Computed values

Formula & Case & Theory & Remark & Result \\
\hline
hafnon (hafnium(IV) silicate) & La$_\text{Hf}$ defect, charge +1, spin 1, about C1 symmetry, nucleus: O with 1 Si at 1.66 Å and 2 Hf at 2.19 to 2.29 Å, 2.25 Å from the atom with the most spin & PBEsol on HSE06 geometries & the defect's images may have set the spin's place & isotropic ¹⁷O hyperfine constant A$_{iso}$ -16.9 MHz; ¹⁷O dipolar hyperfine coupling T (A∥ = a$_{iso}$ + 2T) -24.8 MHz; spin density integrated over the atom's Voronoi cell 0.311 electrons \\
Hf$_{0.5}$Zr$_{0.5}$O$_2$:Ti (12.5 cat%) in the monoclinic P21/c phase & clamped to the polar phase's (111) plane at +2% biaxial strain, in its own lowest orientation, one quasi-random Hf14Zr14Ti4O64 cell & r2SCAN+rVV10 & not checked against measurements & total energy relative to the ferroelectric orthorhombic (Pca2_1) film -13.8 meV per formula unit \\
Ge(100)-(2×1), with one H on each dimer atom & C atom (in C2H5Zn; bonded to 2 H, C and Zn) of the adsorbed product of the step Ge-H* + ZnEt2 → Ge-ZnEt* + C2H6, coverage 0.78 per nm² & r2SCAN+rVV10 & the product may have lower forms & bond length d(C-H) 1.09 Å; C–C bond length 1.53 Å; bond length d(C-Zn) 1.94 Å; perpendicular height above the outermost heavy atom of the adsorbate-free substrate 3.6 Å \\
gaseous PMe2Ph & name: dimethyl(phenyl)phosphine & binary-encounter-Bethe (BEB) theory on G0W0 levels//ωB97X-D3(BJ) & not checked against measurements & total ionisation cross section σ$_{ion}$ for 10 eV electrons 0.625 Å²; total ionisation cross section σ$_{ion}$ for 12 eV electrons 1.85 Å²; total ionisation cross section σ$_{ion}$ for 15 eV electrons 4.53 Å²; total ionisation cross section σ$_{ion}$ for 20 eV electrons 10.0 Å²; total ionisation cross section σ$_{ion}$ for 30 eV electrons 17.8 Å²; total ionisation cross section σ$_{ion}$ for 50 eV electrons 23.7 Å² \\